{"formula": "ordered Mg0.5Zn0.5Sc2Ag", "sg": "R-3m, #166", "case": "Pb atom occupying a Mg lattice site (Pb_Mg), 1 in every 4 substituted", "xc": "PET-MAD-S 1.6 (machine-learned potential)", "energy of substitution [eV]": -0.88}
{"formula": "NbNiSi", "sg": "P4/nmm, #129", "case": "Ga atom occupying a Si lattice site (Ga_Si), 1 in every 8 substituted", "xc": "DFT-PBEsol", "energy of substitution [eV]": 1.26}
{"formula": "BaSrPtO3", "sg": "C2/m", "case": "Cl substituting for O (site 2 of 3), 1 in 18", "xc": "SevenNet-l3i5 (machine-learned potential)", "energy of substitution [eV]": 1.28}
{"formula": "γ-gallium(II) selenide", "sg": "R3m, #160", "case": "Ta atom occupying a Ga lattice site (Ta_Ga) (site 2 of 2), 1 in every 14 substituted", "xc": "DFT-r2SCAN", "remark": "doubtful: it includes the strain energy of another functional's geometry", "energy of substitution [eV]": 2.51}
{"formula": "Ba4Ti3O10", "sg": "Fmm2, #42", "case": "vanadium atom occupying a Ti lattice site (site 1 of 2), 1 in every 6 substituted", "xc": "r²SCAN+D3(BJ)-ATM", "energy of substitution [eV]": 2.39}
{"formula": "In4Al2P3As3", "sg": "P3m1, #156", "case": "Si atom occupying an Al lattice site (Si_Al) (site 1 of 2), 1 in every 8 substituted", "xc": "MACE-MPA-0 (machine-learned potential)", "energy of substitution [eV]": 1.31}
{"formula": "Mo3S5Se", "sg": "P3m1, #156", "case": "Bi atom occupying a Mo lattice site (Bi_Mo) (site 2 of 3), 1 in every 12 substituted", "xc": "DFT-r2SCAN", "remark": "doubtful: it includes the strain energy of another functional's geometry", "energy of substitution [eV]": 6.45}
{"formula": "stannite CZTSe", "case": "Sc atom occupying a Sn lattice site (Sc_Sn), 1 in every 4 substituted", "xc": "MS-B86bl", "remark": "doubtful: it includes the strain energy of another functional's geometry", "energy of substitution [eV]": -2.55}
{"formula": "AgNi2AsO6", "sg": "R3, #146", "case": "Zn atom occupying an Ag lattice site (Zn_Ag), 1 in every 4 substituted", "xc": "DFT-r2SCAN", "energy of substitution [eV]": -3.27}
{"formula": "Sn2S3Se", "sg": "P3m1", "case": "Sb substituting for Sn (next to 6 S), 1 in 8", "xc": "DFT (LDA)", "remark": "doubtful: it includes the strain energy of another functional's geometry", "energy of substitution [eV]": 0.94}
{"formula": "SrPt2CuGa", "sg": "I-4m2", "case": "Cd substituting for Cu, 1 in 5", "xc": "DFT-r2SCAN", "energy of substitution [eV]": -0.23}
{"formula": "Hf5S8", "sg": "R-3m, #166", "case": "Cl atom occupying a S lattice site (Cl_S) (3-fold site), 1 in every 16 substituted", "xc": "MS-PBEl", "remark": "doubtful: it includes the strain energy of another functional's geometry", "energy of substitution [eV]": 0.28}
{"formula": "CaPd4Ge2", "sg": "P4_2/mnm, #136", "case": "Li atom occupying a Pd lattice site (Li_Pd), 1 in every 16 substituted", "xc": "optB88-vdW", "remark": "doubtful: it includes the strain energy of another functional's geometry", "energy of substitution [eV]": -0.05}
{"formula": "Mg2YPd3", "sg": "P4/mmm, #123", "case": "La atom occupying an Y lattice site (La_Y), 1 in every 4 substituted", "xc": "DFT-HSE06", "energy of substitution [eV]": 0.64}
{"formula": "MgScCrS4", "sg": "Imma, #74", "case": "Hf atom occupying a Sc lattice site (Hf_Sc), 1 in every 4 substituted", "xc": "DFT-r2SCAN", "remark": "doubtful", "energy of substitution [eV]": 1.13}
{"formula": "ordered Ga0.75Al0.25N", "sg": "Pmm2, #25", "case": "O atom occupying a N lattice site (O_N) (next to 1 Al and 3 Ga), 1 in every 16 substituted", "xc": "DFT-PBEsol", "energy of substitution [eV]": -0.68}
{"formula": "LaRh2GaGe", "sg": "I4mm, #107", "case": "Cu atom occupying a Ga lattice site (Cu_Ga), 1 in every 5 substituted", "xc": "DFT-PBEsol", "energy of substitution [eV]": 1.40}
{"formula": "MgYPt2P2", "sg": "P6_3/mmc, #194", "case": "Lu atom occupying an Y lattice site (Lu_Y), 1 in every 6 substituted", "xc": "DFT-PBEsol", "energy of substitution [eV]": 0.38}
{"formula": "Ir3Ni", "sg": "P4/mmm, #123", "case": "Pt atom occupying a Ni lattice site (Pt_Ni), 1 in every 8 substituted", "xc": "DFT-HSE06", "energy of substitution [eV]": 0.27}
{"formula": "TiSnSe4", "sg": "P-1", "case": "Hf substituting for Sn, 1 in 4", "xc": "HSE06+D3(BJ)", "remark": "doubtful: it includes the strain energy of another functional's geometry", "energy of substitution [eV]": -3.41}
{"formula": "Y4C2Te", "sg": "P2_1/m, #11", "case": "I atom occupying a Te lattice site (I_Te), 1 in every 4 substituted", "xc": "PET-OMAD-S (machine-learned potential)", "energy of substitution [eV]": 0.86}
{"formula": "MgIrP", "sg": "Pnma, #62", "case": "Al atom occupying a Mg lattice site (Al_Mg), 1 in every 8 substituted", "xc": "PET-OMAD-S (machine-learned potential)", "remark": "doubtful: it relaxed to a cell whose proportions differ from the given one's by over 8%", "energy of substitution [eV]": 0.63}
{"formula": "ordered Mg0.5Zn1.5SnO4", "sg": "C2/m, #12", "case": "F atom occupying an O lattice site (F_O) (next to 1 Mg, 2 Sn and 1 Zn), 1 in every 16 substituted", "xc": "PBEsol+D3", "remark": "doubtful: it includes the strain energy of another functional's geometry", "energy of substitution [eV]": 0.50}
{"formula": "RbSnBi", "sg": "P6_3mc, #186", "case": "Ga atom occupying a Sn lattice site (Ga_Sn), 1 in every 8 substituted", "xc": "SevenNet-l3i5+D3(BJ) (machine-learned potential)", "energy of substitution [eV]": 0.21}
{"formula": "ordered SrHf0.5Ti0.5O3", "sg": "C2/m, #12", "case": "Ta atom occupying a Ti lattice site (Ta_Ti), 1 in every 4 substituted", "xc": "MACE-MPA-0 (machine-learned potential)", "energy of substitution [eV]": 0.13}
{"formula": "fluorite-type PtAl2", "sg": "Fm-3m", "case": "Lu substituting for Pt, 1 in 16", "xc": "DFT (LDA)", "remark": "doubtful: it includes the strain energy of another functional's geometry", "energy of substitution [eV]": 3.33}
{"formula": "magnesium tetraboride", "sg": "Pnma, #62", "case": "Au atom occupying a B lattice site (Au_B) (6-fold site), 1 in every 32 substituted", "xc": "DFT-HSE06", "energy of substitution [eV]": 4.36}
{"formula": "C15 TiCo2", "sg": "Fd-3m, #227", "case": "Pb atom occupying a Ti lattice site (Pb_Ti), 1 in every 8 substituted", "xc": "DFT-HSE06", "energy of substitution [eV]": 1.75}
{"formula": "Pd3Ge4", "sg": "R-3m, #166", "case": "Co atom occupying a Pd lattice site (Co_Pd) (next to 7 Ge and 1 Pd), 1 in every 12 substituted", "xc": "BEEF-vdW", "remark": "doubtful: it includes the strain energy of another functional's geometry", "energy of substitution [eV]": 0.27}
{"formula": "Zr2CoGa", "sg": "P2_1/m, #11", "case": "Mo atom occupying a Zr lattice site (Mo_Zr) (16-fold site), 1 in every 16 substituted", "xc": "DFT-r2SCAN", "remark": "doubtful: it includes the strain energy of another functional's geometry", "energy of substitution [eV]": 1.52}
{"formula": "Ti5Pd", "sg": "Cmmm, #65", "case": "Ta atom occupying a Ti lattice site (Ta_Ti) (site 2 of 3), 1 in every 20 substituted", "xc": "DFT-PBEsol", "energy of substitution [eV]": 0.23}
{"formula": "GdNiAl4Ge2", "sg": "R-3m, #166", "case": "Sn atom occupying a Ge lattice site (Sn_Ge), 1 in every 8 substituted", "xc": "DFT-PBEsol", "energy of substitution [eV]": 0.76}